| crystal | space group | theory | calculated band gap [eV] |
|---|---|---|---|
| Rh2TlAs2 | Amm2 | r2SCAN meta-GGA | 0.00 |
| GaAsO$_{4}$ | Cmcm, No. 63 | HSE06 hybrid DFT | 4.05 |